Q: What does PBEsol give for the (010) surface of Mg2Rh3Si in Cmmm (6.3 Å film)?
A: The workfunction is 4.54 eV.

Task: estimate the LDA result for the (100) surface of Pt2Pd8Bi in C2/m (20.7 Å film).
Answer: workfunction 5.44 eV

Q: What does PBEsol+SOC give for a (111) slab of L12 UAl3 (12.2 Å film) (remark: not the ground state; doubtful)?
A: The workfunction is 3.71 eV.

Task: estimate the PBEsol result for the (100) surface of Zr4NiGe in I422 (13.0 Å film).
Answer: workfunction 3.14 eV

Q: What does r2SCAN+rVV10 give for a (10-10) slab of Y2Zn6Ge3 in P-62m (6.5 Å film)?
A: The workfunction is 3.76 eV.

Task: estimate the r2SCAN result for a (11-20) slab of LaPt4CuGa2 in R-3m (4.2 Å film).
Answer: workfunction 4.56 eV

Q: What does HSE06 give for a (11-20) slab of Sc4Cu2ZnAl in R-3m (4.6 Å film)?
A: The workfunction is 3.61 eV.

Q: What does SCAN+rVV10 give for a (100) surface slab of CoCu2Al4 (about 12 Å thick (on the ordered crystal's own axes))?
A: The workfunction is 4.25 eV.

Q: What does r2SCAN+SOC give for a (101) slab of tetra-auricupride (AuCu) (6.6 Å film)?
A: The workfunction is 4.98 eV.

Task: estimate the r2SCAN result for a (100) surface slab of Pt4In (about 9 Å thick ({310} on the underlying cubic axes), with Ir for the outermost Pt).
Answer: workfunction 4.89 eV

Task: estimate the r2SCAN result for a (11-20) slab of La2PtSe in P6_3/mmc (10.3 Å film).
Answer: workfunction 2.80 eV

Q: What does r2SCAN+SOC give for a (11-20) slab of WTi2VC4 in R3m (4.5 Å film)?
A: The workfunction is 4.22 eV.

Q: What does optB88-vdW give for a (110) slab of PtAuAgZn in P4mm (4.1 Å film)?
A: The workfunction is 4.87 eV.

Task: estimate the PBEsol result for a (001) slab of InSn2 in I4/mmm (14.7 Å film).
Answer: workfunction 4.08 eV

Q: What does r2SCAN give for the (010) surface of TiAg2Cu3Al4 in Cm (4.1 Å film)?
A: The workfunction is 4.42 eV.

Task: estimate the HSE06+D3(BJ) result for a sheet of TaMoSe4 in Pm (2 layers).
Answer: workfunction 5.70 eV